DFT results

We ran SevenNet-l3i5 (machine-learned potential) on rhombohedral CaTiCl6 in R-3 and found that its elastic constant C44 is 15.98 GPa, its Poisson's ratio (Hill average) is 0.170, its longitudinal speed of sound in a polycrystal is 3.382 km/s, its transverse speed of sound in a polycrystal is 2.133 km/s and its elastic Debye temperature is 234.4 K.

We ran PET-MAD-S 1.6+D3(BJ) (machine-learned potential) on rhombohedral MgZn3SeTe3 in R3m and found that its elastic constant C44 is 17.64 GPa, its Poisson's ratio (Hill average) is 0.310, its longitudinal speed of sound in a polycrystal is 3.894 km/s, its transverse speed of sound in a polycrystal is 2.041 km/s and its elastic Debye temperature is 225.1 K.

When trigonal NaCrS2 (sodium chromium disulfide) in P-3m1 is calculated with PET-OMat-S (machine-learned potential), the elastic constant C44 is 26.37 GPa, the Poisson's ratio (Hill average) is 0.251, the longitudinal speed of sound in a polycrystal is 5.755 km/s, the transverse speed of sound in a polycrystal is 3.318 km/s and the elastic Debye temperature is 416.7 K.

When VCrCo6 in P-6m2 is calculated with PET-OMat-S (machine-learned potential), the elastic constant C44 is 105.2 GPa, the Poisson's ratio (Hill average) is 0.225, the longitudinal speed of sound in a polycrystal is 6.332 km/s, the transverse speed of sound in a polycrystal is 3.772 km/s and the elastic Debye temperature is 563.4 K.

We ran PET-OMat-S (machine-learned potential) on hexagonal LuCo5 in P6/mmm and found that its elastic constant C44 is 51.13 GPa, its Poisson's ratio (Hill average) is 0.313, its longitudinal speed of sound in a polycrystal is 4.564 km/s, its transverse speed of sound in a polycrystal is 2.382 km/s and its elastic Debye temperature is 334.4 K.

When Ta8Ni in I4/mmm is calculated with MACE-MPA-0 (machine-learned potential), the elastic constant C44 is 64.74 GPa, the Poisson's ratio (Hill average) is 0.375, the longitudinal speed of sound in a polycrystal is 4.178 km/s, the transverse speed of sound in a polycrystal is 1.867 km/s and the elastic Debye temperature is 241.8 K.

When tetragonal Hf6ZrTiN2 in P4/mmm is calculated with SevenNet-l3i5 (machine-learned potential), the elastic constant C44 is 25.26 GPa, the Poisson's ratio (Hill average) is 0.378, the longitudinal speed of sound in a polycrystal is 3.830 km/s, the transverse speed of sound in a polycrystal is 1.696 km/s and the elastic Debye temperature is 216.7 K.

We ran MACE-MPA-0 (machine-learned potential) on rhombohedral Fe2Te3 (iron(III) telluride) in R-3 and found that its elastic constant C44 is 33.20 GPa, its Poisson's ratio (Hill average) is 0.168, its longitudinal speed of sound in a polycrystal is 3.227 km/s, its transverse speed of sound in a polycrystal is 2.039 km/s and its elastic Debye temperature is 239.1 K.

We ran PET-OMat-S (machine-learned potential) on rhombohedral Mg2HgZnSe4 in R3m and found that its elastic constant C44 is 14.42 GPa, its Poisson's ratio (Hill average) is 0.337, its longitudinal speed of sound in a polycrystal is 3.754 km/s, its transverse speed of sound in a polycrystal is 1.862 km/s and its elastic Debye temperature is 207.3 K.

We ran SevenNet-l3i5 (machine-learned potential) on tetragonal Ru4Ir5 in I4/mmm and found that its elastic constant C44 is 169.9 GPa, its Poisson's ratio (Hill average) is 0.342, its longitudinal speed of sound in a polycrystal is 5.385 km/s, its transverse speed of sound in a polycrystal is 2.640 km/s and its elastic Debye temperature is 364.3 K.

When LuPt2Ni in P4/mmm is calculated with PET-OMat-S (machine-learned potential), the elastic constant C44 is 93.23 GPa, the Poisson's ratio (Hill average) is 0.303, the longitudinal speed of sound in a polycrystal is 4.037 km/s, the transverse speed of sound in a polycrystal is 2.146 km/s and the elastic Debye temperature is 283.7 K.

We ran SevenNet-0 (machine-learned potential) on rhombohedral Mn2CrSiS6 in R3 and found that its elastic constant C44 is 46.35 GPa, its Poisson's ratio (Hill average) is 0.315, its longitudinal speed of sound in a polycrystal is 5.100 km/s, its transverse speed of sound in a polycrystal is 2.652 km/s and its elastic Debye temperature is 358.6 K.

We ran PET-OMat-S (machine-learned potential) on tetragonal Ni8Al in I4/mmm and found that its elastic constant C44 is 124.1 GPa, its Poisson's ratio (Hill average) is 0.307, its longitudinal speed of sound in a polycrystal is 6.110 km/s, its transverse speed of sound in a polycrystal is 3.224 km/s and its elastic Debye temperature is 483.3 K.

We ran MACE-MPA-0 (machine-learned potential) on trigonal Ti2SiCrC4 in P3m1 and found that its elastic constant C44 is 51.55 GPa, its Poisson's ratio (Hill average) is 0.331, its longitudinal speed of sound in a polycrystal is 7.214 km/s, its transverse speed of sound in a polycrystal is 3.622 km/s and its elastic Debye temperature is 532.6 K.

We ran PET-OMAD-S (machine-learned potential) on trigonal Ga2In4P5As in P3m1 and found that its elastic constant C44 is 28.71 GPa, its Poisson's ratio (Hill average) is 0.290, its Vickers hardness (empirical estimate) is 4.897 GPa, its longitudinal speed of sound in a polycrystal is 4.799 km/s, its transverse speed of sound in a polycrystal is 2.610 km/s and its elastic Debye temperature is 300.2 K.

When hexagonal SnSe (tin monoselenide) in P6_3mc is calculated with rev-vdW-DF2, the elastic constant C44 is 13.65 GPa and the Poisson's ratio (Hill average) is 0.264. In the lab, SnSe (Pnma) shows a Poisson's ratio of 0.37 (ultrasonic pulse echo).